Calculated properties

Within DFT-PBEsol, the (110) sphalerite ZnSe surface (6.0 Å thick film) is found to have an average nearest-neighbor distance of 2.396 Å, a film thickness (nucleus to nucleus) of 4.295 Å and a shortest nearest-neighbor distance of 2.380 Å. the (010) Al₄TaTi surface [Amm2] (7.8 Å thick film) was studied in DFT-PBEsol, where its average nearest-neighbor distance equals 2.730 Å, its film thickness (nucleus to nucleus) equals 6.161 Å and its shortest nearest-neighbor distance equals 2.671 Å.